Calculated properties

RhNiSi4 (space group R-3m), (11-20)-oriented surface, 7.8 Å thick film / DFT-r2SCAN / near-Fermi-level density of states (DOS, window half-width ≈ 0.2 eV) 0.351 states/eV per atom
UNCl (space group P4/nmm) / DFT-PBEsol (remark: doubtful) / near-Fermi-level density of states (DOS, window half-width ≈ 0.2 eV) 1.786 states/eV per atom / spin polarization near the Fermi level 98.74 %
Hf2AlB6 (space group P6/mmm), (10-10)-oriented surface, 13.9 Å thick film / DFT-HSE06 / near-Fermi-level density of states (DOS, window half-width ≈ 0.2 eV) 0.235 states/eV per atom
CaLaPd4Ga2 (space group P-6m2), (11-20)-oriented surface, 4.4 Å thick film / WC / near-Fermi-level density of states (DOS, window half-width ≈ 0.2 eV) 0.579 states/eV per atom
Sc2Ni2Si (space group C2/c), (010)-oriented surface, 5.0 Å thick film / AM05 / near-Fermi-level density of states (DOS, window half-width ≈ 0.2 eV) 0.820 states/eV per atom
Sc2Ag3Ga2 (space group Cmmm), (110) surface, 12.0 Å film / HISS / near-Fermi-level density of states (DOS, window half-width ≈ 0.2 eV) 0.407 states/eV per atom
Au2SnSb (space group R3m), (11-20)-oriented surface, 10.3 Å thick film / DFT-HSE06 (remark: doubtful) / near-Fermi-level density of states (DOS, window half-width ≈ 0.2 eV) 0.303 states/eV per atom
LaRhNiGa2 (space group P4/nmm), (100)-oriented surface, 6.4 Å thick film / r2SCAN+rVV10 (remark: doubtful) / near-Fermi-level density of states (DOS, window half-width ≈ 0.2 eV) 0.680 states/eV per atom
RbAgInCl6 (space group C2), (100)-oriented surface, 10.4 Å thick film / DFT (LDA) / near-Fermi-level density of states (DOS, window half-width ≈ 0.2 eV) 0.479 states/eV per atom
BaRu2O8 (space group C2/m), (110)-oriented surface, 9.4 Å thick film / DFT (LDA) / near-Fermi-level density of states (DOS, window half-width ≈ 0.2 eV) 0.847 states/eV per atom / spin polarization near the Fermi level 54.14 % / largest on-site spin moment 0.523 μB
Mn2Pt5Zn, (100) film, about 8 Å thick ({110} on the underlying cubic axes), with V for the outermost Mn / DFT-PBEsol / near-Fermi-level density of states (DOS, window half-width ≈ 0.2 eV) 0.671 states/eV per atom / spin polarization near the Fermi level 22.61 % / largest on-site spin moment 3.831 μB
HfNb2N (space group P4/nmm), (100) surface, 8.1 Å film / mBEEF / near-Fermi-level density of states (DOS, window half-width ≈ 0.2 eV) 0.764 states/eV per atom
IrNi4Zn5 (space group P4/mmm), (110) surface, 6.2 Å film / DFT (LDA) (remark: doubtful) / near-Fermi-level density of states (DOS, window half-width ≈ 0.2 eV) 0.649 states/eV per atom
Pt6Cu5Sb, film with its surfaces parallel to the (001) planes, ~12 Å thick, indexed on the ordered crystal's axes, outermost Cu replaced by Ni / DFT-PBEsol / near-Fermi-level density of states (DOS, window half-width ≈ 0.2 eV) 0.894 states/eV per atom / spin polarization near the Fermi level -19.87 % / largest on-site spin moment 0.439 μB
Rb2NbCl6 (space group Fm-3m), (111)-oriented surface, 17.2 Å thick film / WC / near-Fermi-level density of states (DOS, window half-width ≈ 0.2 eV) 1.192 states/eV per atom
full-Heusler HfNi2Sn (space group Fm-3m), (110) surface, 4.4 Å film / DFT-r2SCAN / near-Fermi-level density of states (DOS, window half-width ≈ 0.2 eV) 0.737 states/eV per atom